DFT results

HSE12 predicts that the V3Mo2Rh(110) surface [P4/mmm, tetragonal] (6.4 Å thin film) has an electronic density of states near the Fermi level (within about 0.2 eV) of 0.578 states/eV per atom.
r2SCAN+SOC gives Y3AsS2 [P-3m1, trigonal] an electronic density of states near the Fermi level (within about 0.2 eV) of 0.363 states/eV per atom.
r2SCAN gives the (10-10) surface of MgAg3Zn3 [P63/m] (13.0 Å film) an electronic density of states near the Fermi level (within about 0.2 eV) of 0.285 states/eV per atom.
r2SCAN predicts that the LaAu2GaSi(100) surface [P4/nmm, tetragonal] (6.5 Å thin film) (remark: doubtful) has an electronic density of states near the Fermi level (within about 0.2 eV) of 0.385 states/eV per atom.
r2SCAN predicts that V6Ga2C [I4/mmm, tetragonal] has an electronic density of states near the Fermi level (within about 0.2 eV) of 0.790 states/eV per atom.
TM gives the CaMgAu2(110) surface [P4/mmm, tetragonal] (12.1 Å thin film) (remark: doubtful) an electronic density of states near the Fermi level (within about 0.2 eV) of 0.512 states/eV per atom.
PBEsol predicts that a (110) surface slab of MoO2 (thickness ~10 Å, Se replacing the outermost O atoms) has an electronic density of states near the Fermi level (within about 0.2 eV) of 0.553 states/eV per atom.
HSE06 gives the VMoSi(10-10) surface [P-62m, hexagonal] (5.7 Å thin film) an electronic density of states near the Fermi level (within about 0.2 eV) of 0.616 states/eV per atom.
HSE06 gives BaPd2Au [R-3m, rhombohedral] an electronic density of states near the Fermi level (within about 0.2 eV) of 0.260 states/eV per atom and a ⟨v_F⟩ of 10.53 10⁵ m/s.
HSE06 predicts that the VRhNiZn(110) surface [P4mm, tetragonal] (5.7 Å thin film) has an electronic density of states near the Fermi level (within about 0.2 eV) of 0.508 states/eV per atom.
WC gives Mn4Fe2PtNi3 [P4mm, tetragonal] an electronic density of states near the Fermi level (within about 0.2 eV) of 1.126 states/eV per atom, a spin polarisation in the vicinity of the Fermi level of 38.96 % and a largest on-site spin moment of 3.277 μ_B.
HSEsol gives the (100) surface of Ag2CuInS4 [I-4] (11.2 Å film) an electronic density of states near the Fermi level (within about 0.2 eV) of 0.300 states/eV per atom.
r2SCAN predicts that the Fe2CoNi2(10-11) surface [R-3m, rhombohedral] (8.6 Å thin film) has an electronic density of states near the Fermi level (within about 0.2 eV) of 0.729 states/eV per atom, a spin polarisation in the vicinity of the Fermi level of -62.09 % and a largest on-site spin moment of 3.147 μ_B.
PBEsol gives the (11-20) surface of CuPt-ordered InGaSb2 [R3m] (6.7 Å film) an electronic density of states near the Fermi level (within about 0.2 eV) of 0.075 states/eV per atom.
LDA predicts that Mn3Ni [P63/mmc, hexagonal] has an electronic density of states near the Fermi level (within about 0.2 eV) of 0.689 states/eV per atom.
optB88-vdW gives the (100) surface of TaNb2Si2 [P4/mbm] (6.7 Å film) an electronic density of states near the Fermi level (within about 0.2 eV) of 1.006 states/eV per atom.